Calculated properties

Al(CH3CH(CH2)CH3)2(iPr-amd) adsorbed on Al/Cu-terminated η2-CuAl(001) (axes b < c < a) (iPr-amd: N,N'-diisopropylacetamidinate) was studied in r²SCAN+rVV10//rev-vdW-DF2 (remark: the same calculation in rev-vdW-DF2 missed its lab check on binding energies; some starts fell apart, so it may be short-lived), where its adsorption free energy in the harmonic approximation at 200 °C and 10 Pa equals 0.30 eV, its adsorption free energy in the harmonic approximation at 300 °C and 10 Pa equals 0.67 eV and its adsorption free energy in the harmonic approximation at 400 °C and 10 Pa equals 1.03 eV. Within rev-vdW-DF2, C$_{2}$H$_{6}$ adsorbed on Al-terminated D023-ZrAl$_{3}$(110) (remark: this method missed its lab check on binding energies) is found to have an adsorption free energy in the harmonic approximation at 200 °C and 10 Pa of 0.71 eV, an adsorption free energy in the harmonic approximation at 300 °C and 10 Pa of 0.89 eV and an adsorption free energy in the harmonic approximation at 400 °C and 10 Pa of 1.07 eV. Within optB88-vdW//rev-vdW-DF2, AlClI$_{2}$ adsorbed on the (100) facet of NiAl with Al as the terminating layer (remark: the same calculation in rev-vdW-DF2 missed its lab check on binding energies; some starts fell apart, so it may be short-lived) is found to have an adsorption free energy in the harmonic approximation at 200 °C and 10 Pa of -1.76 eV, an adsorption free energy in the harmonic approximation at 300 °C and 10 Pa of -1.50 eV and an adsorption free energy in the harmonic approximation at 400 °C and 10 Pa of -1.24 eV. CH3CH(CH3)NH2 adsorbed on Al-terminated Ni2Al3(10-11) was studied in r²SCAN+rVV10//rev-vdW-DF2 (remark: the same calculation in rev-vdW-DF2 missed its lab check on binding energies), where its adsorption free energy in the harmonic approximation at 200 °C and 10 Pa equals -0.15 eV, its adsorption free energy in the harmonic approximation at 300 °C and 10 Pa equals 0.11 eV and its adsorption free energy in the harmonic approximation at 400 °C and 10 Pa equals 0.36 eV.